We ran PBEsol on Zn4Cd2S2TeSe3 in C2, monoclinic (same cell size and shape as Mg2Zn4S2TeSe3) and found that its lowest q = 0 optical phonon frequency ν_opt (minus sign if imaginary) is 48.62 cm^-1.

We ran DD-r²SCANH on InK4I3Br2 in C2/m, monoclinic (under uniaxial strain of +3% in the [010] direction, other dimensions fixed) and found that its calculated E_gap is 4.75 eV.